Calculated properties

Compound & Symmetry & Functional & Result \\
\hline
NiSc7Cl12 & R-3 & r2SCAN meta-GGA & valence-band effective DOS at 300 K 2.3e+20 cm^-3; energy offset ΔE to the next same-spin valence band 0.37 eV; energy spacing ΔE between the α- and β-spin valence-band tops 0.44 eV \\
AmSF & P4/nmm & HSE06 hybrid DFT & calculated E$_{g}$ 1.28 eV \\
Ba$_{4}$CeO$_{12}$Pd$_{3}$ & C2/m & r2SCAN meta-GGA & electron DOS mass m$_{de}$ 14 m₀; CB effective density of states at 300 K 1.3e+21 cm^-3; splitting between the lowest and second-lowest conduction bands 0.00 eV; effective mass (holes) 3.8 m₀; valence band DOS mass 7.8 m₀; valence-band effective DOS at 300 K 5.4e+20 cm^-3 \\
Cr$_{6}$GaGe & Pm$\bar{3}$ & r2SCAN meta-GGA & shear modulus of elasticity 96.6 GPa; Young modulus 209 GPa; Poisson's coefficient ν 0.08; volumetric mass density 7.20 g cm⁻³; bulk modulus (K) 83.7 GPa; Ranganathan–Ostoja-Starzewski anisotropy index 0.01 \\